Calculated properties

r²SCAN gives a neutral Co vacancy in Sc2CoGa (space group Fm-3m) (Co-rich) an energy of formation of 1.0 eV.
r2SCAN+rVV10 predicts that a neutral Ag monovacancy (VAg) in AgKSe (space group P6₃/mmc) (μ_Ag at the Ag-rich limit) has an energy of formation of 0.2 eV.
r2SCAN+U gives a neutral O monovacancy (VO) in Mn₆Zn₂Sb₁₆O₃₃ (space group P1) (μ_O at the O-rich limit) an energy of formation of 0.5 eV.
HSE predicts that a neutral O vacancy in delafossite AgScO2 (space group R-3m) (O-rich) has an energy of formation of 4.4 eV.
r²SCAN gives a neutral O vacancy in Li2Mg30Zn8O39 (space group Cmmm) (O-rich) an energy of formation of 5.6 eV.
r²SCAN gives a neutral O monovacancy (VO) in W₃Al₂Li₂TeO₁₆ (space group P2) (μ_O at the O-rich limit) an energy of formation of 1.4 eV.
r²SCAN predicts that a neutral Cu monovacancy (VCu) in Nb₄Cu₄AgCs₁₀SbTe₂₀ (space group C2) (μ_Cu at the Cu-rich limit) has an energy of formation of 1.2 eV.
r²SCAN predicts that a neutral N monovacancy (VN) in ThNH (space group R3̄m) (μ_N at the N-rich limit) has an energy of formation of 4.3 eV.